Compound  Space group  System  Theory  Remark  Result
gas-phase reaction [YF3]2 → 2 YF3  -  -  a collision-limit estimate on PBE0-D3(BJ)  not checked against measurements  log10 of an upper bound on the high-pressure rate constant in s⁻¹ at 200 °C -8.6; log10 of an upper bound on the high-pressure rate constant in s⁻¹ at 300 °C -3.9; log10 of an upper bound on the high-pressure rate constant in s⁻¹ at 400 °C -0.6
Fe adatom on free-standing 1H-MoS2 monolayer with a MoS_3 vacancy cut from the upper face, one Mo removed with three of its S neighbours  -  -  RPBE on r2SCAN+rVV10 geometries  the same calculation in r2SCAN+rVV10 missed its lab check  adsorption energy at the most stable site, relative to the isolated atom (positive = bound) 4.93 eV; ΔE_min (ref. adatom on pristine sheet) -3.36 eV
gaseous W(NH2)3  -  name: triamidotungsten  ωB97M-V//ωB97X-D3(BJ)  a ground state's spin is unsure  cation relaxation energy (E_relaxed − E_neutral geometry) -1.29 eV
the reaction CCCC* → CCC* + C* on Ni/Si-terminated NiSi(111)  -  -  rev-vdW-DF2  the saddle has no imaginary mode on a rigid slab; the surface itself rearranges; the barrier may be too low, as DFT didn't follow the whole path; the barrier may be far too high, as the path may not begin at the reactant's lowest pose  length of the breaking C-C bond at the TS 2.20 Å; q_Bader(ads) at the TS -4.29 e; zero-point energy contribution to the forward activation barrier -0.06 eV
(110) facet of CsCl-type RuSi, Ru/Si-terminated, with adsorbed NH2  -  A = 0.97 nm²  r2SCAN+rVV10//rev-vdW-DF2  not checked against measurements; at best metastable in rev-vdW-DF2; lies above a mixture of thinner and denser layers in rev-vdW-DF2  ΔEf per adsorbate at 13.4 nm^-2 vs. NH3(g) and H2(g), mean 0.16 eV
Pca2₁ ZrO2 with Sc on 3.12% and V on 3.12% of the cation sites  -  fully relaxed, one Zr30ScVO64 special quasirandom structure (SQS), single-domain, x_1 along the long axis and x_3 along P, with P referenced to fluorite  DFT-PBEsol  not checked against measurements  e33 -1.64 C/m2; e31 -2.19 C/m2; e32 -2.04 C/m2; e15 -0.38 C/m2; e24 0.77 C/m2
cubic Nb  Im-3m  hydrogen interstitial at a coherent twin boundary (CTB) lying on (112), after shear displacement parallel to the boundary plane, starting from the ideal structure  PBEsol on r2SCAN geometries  not checked against measurements; the reference site may not be converged  ΔE_seg, most favourable site in the fault, negative values favouring segregation 0.043 eV; E_seg at the most stable site near the fault, negative for binding 0.027 eV
dehydrated a-SiO2 surface carrying free OH groups (1.4 per nm²) alongside strained, exposed Si atoms  -  N atom (bonded to 2 C, and to Si of the surface) of intact adsorbed 1,2,4-triazole, at a coverage of 0.69/nm²  HSE06 ΔSCF on r2SCAN+rVV10 geometries  not checked against measurements; one small patch, and a learned potential made the glass; the surface is metastable, as it has a lower form  core-level N 1s binding-energy shift (relative to N bonded to 2 C in gaseous triazole) 2.39 eV
bare C54-TiSi2(001)  -  tetrakis(tert-butoxo)hafnium adsorbed, 1.57 nm² cell  transition-state theory on r2SCAN+rVV10  not checked against measurements; the slab has a lower form  Arrhenius desorption activation energy of the intact molecule at 250 °C 3.49 eV; log10 of the pre-exponential factor for molecular desorption in s⁻¹ at 250 °C 24.5; log10 of the molecular desorption rate constant in s⁻¹ at 150 °C -17.1; log10 of the molecular desorption rate constant in s⁻¹ at 250 °C -9.1; log10 of the molecular desorption rate constant in s⁻¹ at 350 °C -3.7; log10 of the molecular desorption rate constant in s⁻¹ at 450 °C 0.2
amorphous InGaZnO4 generated with a cooling rate of 270 K/ps  -  Zn atom (neighbours O at 1.98, 2.03, 2.07, 2.16 and 2.45 Å; nearest metal Ga at 2.91 Å; 2.51 Å from the defect) at interstitial H (charge +1; as a hydroxyl; nearest metals In at 2.5 Å, Zn at 2.5 Å, Zn at 2.7 Å, Zn at 2.7 Å and In at 2.7 Å)  LAK ΔSCF on r2SCAN geometries  not checked against measurements; a learned potential made the glass; without the cell's charged background, about 0.2 eV higher per unit of positive charge  Zn 2p XPS binding energy shift vs. the mean over Zn atoms in the defect-free film 0.88 eV
freestanding 1T-PtS2 monolayer with one S adatom  -  -  r2SCAN+rVV10  depends on the cell's size; not checked against measurements  neutral defect formation energy (α-sulfur reference) 0.65 eV; formation energy at q = 0 under platinum-rich conditions 1.20 eV; formation energy at q = 0 under sulfur-rich conditions 0.65 eV
thermal ALD of CuAl2 on Al-terminated θ-CuAl2(001) from [Cu(Me-amd)]2, then AlI3, then H2  -  doses: 10 Pa for 2 s then 100 Pa for 10 s then 100 Pa for 10 s, with 5 s purges, Me-amd: N,N'-dimethylacetamidinate  a mean-field microkinetic model on RPBE//rev-vdW-DF2 (worse than guessing on published processes)  this model missed its lab check; growth from the precursor alone may be false; the precursor already loosens a ligand as it lands; the model has no sink for the precursor's carbon, so any that stays limits growth; saturation is unsure, as dense layers rebuild the surface; etching; that may be false, as this functional puts deposition too far uphill; the amount may depend on the film's assumed reach; etching may be this functional's error  net Al atom uptake per ALD cycle at 400 °C -10 atoms/nm²; net Cu atom uptake per ALD cycle at 400 °C -5.0 atoms/nm²